First-principles data

1. β-Si3N4(10-10) after exchange of 2.3 N/nm² for Cl at a Cl:N ratio of 3:1, starting from the bare surface, A = 1.32 nm² per surface cell: RPBE//r2SCAN+rVV10 (remark: a rebuilt layer, which a real surface needn't reach) surface-modification-induced change in vacuum level relative to the electrostatic potential at the slab center 0.21 eV
2. initially bare 4H-SiC(11-20) after adsorption of 14.9 HF per nm², A = 1.07 nm² per surface cell: HSE06//r2SCAN+rVV10 (remark: a rebuilt layer, which a real surface needn't reach; r2SCAN+rVV10 missed its lab check on level shifts) surface-modification-induced change in vacuum level relative to the electrostatic potential at the slab center 0.60 eV